DFT results

## orthorhombic iridium tungsten oxide IrWO5 [Amm2, #38]
r2SCAN meta-GGA results
remark: doubtful: it includes the strain energy of another functional's geometry
E_f: -1.49 eV atom⁻¹